Simulation summary

La6Mg2N (Fm-3m); r²SCAN; Re ε_r at 633 nm wavelength -9.5; absorptive part ε_2 of the complex permittivity for 633 nm light 15
La3Mg3Ga8 (Immm); r²SCAN; Re ε_r at 633 nm wavelength -0.79; absorptive part ε_2 of the complex permittivity for 633 nm light 29
Hf2Ni2Sb (P4/mbm); r²SCAN; Re ε_r at 633 nm wavelength 0.95; absorptive part ε_2 of the complex permittivity for 633 nm light 23
HgSe (Pm-3n); r2SCAN+rVV10; Re ε_r at 633 nm wavelength 6.6; absorptive part ε_2 of the complex permittivity for 633 nm light 5.7
Zr6PtAl2 (P-62m); r²SCAN; Re ε_r at 633 nm wavelength 4.1; absorptive part ε_2 of the complex permittivity for 633 nm light 23
Y2Zr2N3 (C2/m); r²SCAN; Re ε_r at 633 nm wavelength 0.56; absorptive part ε_2 of the complex permittivity for 633 nm light 9.7
Nb3V8In (P3m1); r²SCAN; Re ε_r at 633 nm wavelength -0.53; absorptive part ε_2 of the complex permittivity for 633 nm light 29
Nb4C3 (R3m); r²SCAN; Re ε_r at 633 nm wavelength 0.48; absorptive part ε_2 of the complex permittivity for 633 nm light 24
Hf3ZrSi4 (Pm); r²SCAN; Re ε_r at 633 nm wavelength 0.60; absorptive part ε_2 of the complex permittivity for 633 nm light 20
Hf5Rh4Zn (P4/mmm); r²SCAN; Re ε_r at 633 nm wavelength -4.3; absorptive part ε_2 of the complex permittivity for 633 nm light 14
LaCu2GaSn (P4/nmm); r²SCAN; Re ε_r at 633 nm wavelength -1.6; absorptive part ε_2 of the complex permittivity for 633 nm light 14
L21 Co2CrAl; r²SCAN; Re ε_r at 633 nm wavelength 19; absorptive part ε_2 of the complex permittivity for 633 nm light 18
ScIrPdIn (F-43m); r²SCAN; Re ε_r at 633 nm wavelength -1.3; absorptive part ε_2 of the complex permittivity for 633 nm light 11
BaAg2Bi2 (I4/mmm); r2SCAN+rVV10; Re ε_r at 633 nm wavelength 3.3; absorptive part ε_2 of the complex permittivity for 633 nm light 12
Ta3Nb2Mo2 (R-3m); r²SCAN; Re ε_r at 633 nm wavelength -2.2; absorptive part ε_2 of the complex permittivity for 633 nm light 23
La3Ir3Sb4 (I-43d); r²SCAN; Re ε_r at 633 nm wavelength 3.5; absorptive part ε_2 of the complex permittivity for 633 nm light 9.3
La7Co2Ga2 (Cmmm); r²SCAN; Re ε_r at 633 nm wavelength -1.9; absorptive part ε_2 of the complex permittivity for 633 nm light 23
Pd2TiAl (P4/mmm); r²SCAN; Re ε_r at 633 nm wavelength -2.8; absorptive part ε_2 of the complex permittivity for 633 nm light 13
InSn3 (I4/mmm); r²SCAN; Re ε_r at 633 nm wavelength -36; absorptive part ε_2 of the complex permittivity for 633 nm light 36
SrCa2Zn3 (P4/mmm); r²SCAN; Re ε_r at 633 nm wavelength -5.5; absorptive part ε_2 of the complex permittivity for 633 nm light 12
ZrNiCuGa (F-43m); r²SCAN; Re ε_r at 633 nm wavelength 2.5; absorptive part ε_2 of the complex permittivity for 633 nm light 16
La12AlSi5 (Immm); r²SCAN; Re ε_r at 633 nm wavelength -2.5; absorptive part ε_2 of the complex permittivity for 633 nm light 21
YZr2Sn (Cmcm); r²SCAN; Re ε_r at 633 nm wavelength 4.1; absorptive part ε_2 of the complex permittivity for 633 nm light 19
Ca2MgIr3Si4 (P-4m2); r²SCAN; Re ε_r at 633 nm wavelength -10; absorptive part ε_2 of the complex permittivity for 633 nm light 11
Ba2Au3In6 (P-62m); r²SCAN; Re ε_r at 633 nm wavelength -4.5; absorptive part ε_2 of the complex permittivity for 633 nm light 17
CuGaAl (F-43m); r²SCAN; Re ε_r at 633 nm wavelength -0.11; absorptive part ε_2 of the complex permittivity for 633 nm light 9.0
In5Sn2 (C2/m); r²SCAN; Re ε_r at 633 nm wavelength -37; absorptive part ε_2 of the complex permittivity for 633 nm light 27
Ca2LaBi5 (I4/mmm); r2SCAN+rVV10; Re ε_r at 633 nm wavelength -4.7; absorptive part ε_2 of the complex permittivity for 633 nm light 16
Ag8In (I4/mmm); r²SCAN; Re ε_r at 633 nm wavelength -18; absorptive part ε_2 of the complex permittivity for 633 nm light 2.9
LaRhGa11 (C2/m); r²SCAN; Re ε_r at 633 nm wavelength -19; absorptive part ε_2 of the complex permittivity for 633 nm light 31
Ag5Bi (Cmmm); r²SCAN; Re ε_r at 633 nm wavelength -14; absorptive part ε_2 of the complex permittivity for 633 nm light 15
Hf2BBi (R-3m); r²SCAN; Re ε_r at 633 nm wavelength -3.1; absorptive part ε_2 of the complex permittivity for 633 nm light 25